Simulation summary

PBEsol on HSE06 geometries predicts that Fe in an interstitial position (Fe_i) in monoclinic hafnium dioxide (charge -1, spin 1/2, about C1 symmetry, nucleus: Hf with 7 O at 2.04 to 2.25 Å, 4.43 Å from the atom with the most spin) (remark: hardly checked against measurements for such a metal; the orbital term is left out, and may be large; the isotropic part lacks core polarization) has a ¹⁷⁷Hf isotropic hyperfine parameter a_iso of 14.1 MHz and a ¹⁷⁷Hf anisotropic hyperfine parameter b (A∥ = a + 2b) of 1.17 MHz.
B2GP-PLYP-D3(BJ)//ωB97X-D3(BJ) predicts that gaseous TiS (name: titanium monosulfide) (remark: the singlet is spin-contaminated, so the true gap is probably about twice this) has a singlet–triplet electronic energy gap (ES − ET) of 0.25 eV.
r2SCAN+rVV10 predicts that wurtzite GaN co-doped with Sr (4.17% of cation sites) and Hf (4.17% of cation sites) (stress-free, one quasi-random Ga44Sr2Hf2N48 cell, single domain) has a clamped-ion term e33^(0) of -0.87 C/m2, an e33, ionic part of 1.83 C/m2 and a clamped-ion elastic stiffness constant c33 of 426 GPa.
DFT (r2SCAN) predicts that an O atom (bonded to 1 Ga and 2 Zn; 3.46 Å from the defect) at interstitial H (charge +1; as a hydroxyl; nearest metals Ga at 2.4 Å, Ga at 2.6 Å, Zn at 2.6 Å, Zn at 2.9 Å and Ga at 3.0 Å) in low-density amorphous InGaZnO4 (5.53 g/cm³) (remark: not checked against measurements; a learned potential made the glass; without the cell's charged background, about 0.2 eV higher per unit of positive charge; with the core hole its sign may differ) has an O 1s binding energy shift in the initial-state approximation, relative to the O mean in the pristine film of -0.60 eV and an O 1s binding energy shift without final-state effects, relative to the same atom in the absence of the defect of 0.24 eV.
RPBE//rev-vdW-DF2 predicts that scission of surface-bound CCHCCHCO into surface-bound CHCCHC and CO on Rh(111) has a transition-state energy relative to the adsorbed reactant of 0.61 eV.
DFT (r2SCAN) predicts that a N substitutional (N_Si) in diamond cubic elemental silicon (in its lowest form at each charge) has a relaxation volume ΔV_rel of the +1 charge state, Fermi energy at the valence band edge of -25.5 Å^3, a relaxation volume in charge state +1 with the Fermi level at the conduction band minimum of -28.3 Å^3, a ∂E^f/∂ε_biax, (001) plane, tensile ε > 0, q = +1, EF = VBM of 195 meV/% and a formation energy strain slope, uniaxial tension ∥ [110], q = +1, EF − E_VBM = 0 of 91 meV/%.
dielectric-dependent range-separated hybrid r2SCAN predicts that the NH-on-Se defect in unsupported monolayer InSe has a favoured charge state q for EF in the middle of the gap of 0.00 e and an only stable charge state q of 0.00 e.
r2SCAN on r2SCAN+rVV10 geometries gives an O atom (in Cl3H2HfO3Zr; bonded to Hf and Zr) of the adsorbed product of the step Zr-O-H* + HfCl4 → Zr-O-HfCl3* + HCl (earlier: ZrCl4 binds at O-H and loses Cl as HCl, then H2O replaces the grafted group's Cl with OH, releasing HCl (three times)) on α-cristobalite SiO2(101) surface with 4.9 single silanol groups per nm² (coverage 0.61 per nm²) (remark: the product may have lower forms) a net Bader charge of the oxygen atom in the ground state of -1.21 e, a final-state partial charge on O from Bader analysis, including the charge of the core hole of -0.73 e and a Bader electrons gained by the adsorbate upon core-hole creation (overestimates the charge transfer) of 0.15.
rev-vdW-DF2 predicts that an adlayer of CO on Mo(110) (1.12 nm² cell) has a surface work function at 12.5 adsorbates/nm² of 6.69 eV, a mean Bader partial charge summed over each adsorbate, at 12.5 adsorbates per square nanometer of -0.38 e, a surface work function at 14.3 adsorbates/nm² of 7.20 eV and a mean Bader partial charge summed over each adsorbate, at 14.3 adsorbates per square nanometer of -0.40 e.
PBE0-D3(BJ)//ωB97X-D3(BJ) gives the gas-phase dissociation AlMe(OtBu) → AlMe + OtBu (remark: not checked against measurements) a bond dissociation energy at 0 K of 3.42 eV.
rev-vdW-DF2 predicts that Al–Cl bond scission on Al-terminated Al3Ti(110) (*Al(N(CH3)2)Cl2 → *Al(N(CH3)2)Cl + *Cl) (remark: this method missed its lab check) has a transition-state energy relative to the adsorbed reactant of 0.26 eV and a transition-state energy referenced to the vapor-phase reactant of -2.22 eV.
rev-vdW-DF2 gives cyclo[C(CHC)CHCCHCHCH]* + * → cyclo[C(CHC)CCCHCHCH]* + H* over Ru(0001) a dTS(C-H), breaking bond of 1.44 Å, an imaginary frequency of the transition state (magnitude, rigid slab) of 645 cm^-1, a Q_ads^TS (Bader, net) of -0.99 e and a zero-point energy contribution to the forward activation barrier of -0.09 eV.
r2SCAN+rVV10 predicts that a superlattice of alternating (001) layers of anatase TiO2 and GeO2 (1 and 1 cation planes in turn, stress-free, space group I-4m2, the ideal anatase cell's axes a ≤ b) (remark: not checked against measurements) has a lattice constant a of 3.699 Å, a lattice constant b of 3.699 Å, a lattice parameter c of 9.587 Å and a V per formula unit of 32.79 Å^3.
r2SCAN+rVV10 gives layered hexagonal (held flat) AlN with Lu on 8.33% of the cation sites (stress-free, one quasi-random Al44Lu4N48 cell) an Al effective coordination number of 4.6, a mean bond distance of Al to its bonded neighbours of 1.954 Å, a Lu effective coordination number of 4.9, a mean bond distance of Lu to its bonded neighbours of 2.160 Å, a N effective coordination number of 4.5 and a mean bond distance of N to its bonded neighbours of 1.964 Å.
PBEsol on rescaled r2SCAN geometries gives a free-standing (110) slab, 0.57 nm thick, of CuAl2 (copper dialuminide) in #140 (5 atomic layers, both faces Al-terminated and cut 1.35 Å above the next Al layer, with 4.9 N atoms/nm² adsorbed in an ordered layer on the top face) a DOS(EF) normalised by the number of atoms in the conductor of 0.579 states/(eV atom).
PBE0-D3(BJ)//ωB97X-D3(BJ) predicts that gaseous AgCl(C2H4) (name: chloro(ethylene)silver) (remark: not checked against measurements) has an ionization energy without geometry relaxation of 9.44 eV, an adiabatic ionisation potential (AIP) of 9.40 eV, an EA_vert of 0.19 eV, an electron affinity E(optimized neutral) − E(optimized anion) of 0.78 eV and a vertical electron detachment energy of the anion of 1.61 eV.